Simulation summary

Within DFT-PBEsol, trigonal Cd₆SSeTe₄ (P3m1) is found to have a mean atomic volume of 31.6 A^3/atom. rhombohedral HgZn₆Se₇ (R3m) was studied in DFT-r2SCAN, where its formation energy from the elements equals -0.74 eV per atom. orthorhombic TaVGe (Imma) was studied in DFT-HSE06, where its bulk modulus K equals 211 GPa. tetragonal CaWMnP₂ (I4̄m2) was studied in DFT-r2SCAN (remark: doubtful: it relaxed to a cell whose proportions differ from the given one's by over 8%), where its density of states within about 0.2 eV of the Fermi energy equals 0.527 states/eV per atom, its spin polarisation near the Fermi level equals 2.49 % and its maximum site-projected spin moment equals 3.192 μB. Within HSEsol, cubic MoSi (P2₁3) is found to have a calculated E_g of 0.00 eV. tetragonal ZrNb₅Ir₂ (P4̄m2) was studied in N12, where its calculated E_g equals 0.00 eV. Pb2Ti2O5 (P4/mmm) was studied in HSE12s, where its elastic stiffness constant C33 equals 80.19 GPa, its elastic stiffness constant C44 equals 24.59 GPa, its Poisson's ratio from the Hill-averaged bulk and shear moduli equals 0.302, its polycrystalline longitudinal elastic wave velocity v_l equals 4.674 km/s, its aggregate shear-wave velocity V_S equals 2.488 km/s and its Debye characteristic temperature from elastic data equals 345.1 K. Within DFT-r2SCAN, double perovskite NaLa₂TaO₆ (+1.6% (100) biaxial strain) is found to have a calculated E_g (direct) of 4.613 eV. Within DFT-HSE06, Ti9Zn3CN2 (P-3m1) is found to have a density of states within about 0.4 eV of the Fermi energy of 0.452 states/eV per atom. hexagonal VInO₃ (P6₃/mmc) (with the lattice vectors of VGaO₃) was studied in DFT-PBEsol, where its spectral reflectance at 589 nm equals 13.24 %, its refractive index at 589 nm equals 2.132, its k at 589 nm equals 0.142, its refractive index at 193 nm equals 2.174 and its k at 193 nm equals 0.926. Cu4P6N12O (I-43m) was studied in DFT-PBEsol, where its mean atomic volume equals 11.0 A^3/atom. Within DFT-r2SCAN, trigonal Hg₂ZnSb₂ (P3m1) (+0.5% (0001) biaxial strain) is found to have a mean atomic volume of 26.3 A^3/atom. Within rev-vdW-DF2, monoclinic TlH₂N (P2₁/m) (+1% (001) biaxial strain) (remark: doubtful: a label or description may not fit the structure that was computed) is found to have a calculated E_g of 0.74 eV. triclinic PN₂Br₅ (P1) was studied in PET-MAD-S 1.6+D3(BJ) (machine-learned potential) (remark: doubtful: the cell isn't fully relaxed), where its mean atomic volume equals 32.6 A^3/atom. Within DFT-PBEsol, NaBSe2 (I-42d) is found to have a wavenumber of the lowest-lying optical phonon at the Brillouin zone centre (negative if imaginary) of 68.49 cm⁻¹, a ⟨ε_∞⟩ of 6.184, an isotropically averaged refractive index n(λ → ∞) of 2.487 and a signed birefringence (n_ε − n_ω) of -0.053. Within DFT-HSE06, orthorhombic ordered BeAg₂Si₀.₅Ge₀.₅S₄ (Amm2) is found to have a calculated E_g of 2.09 eV.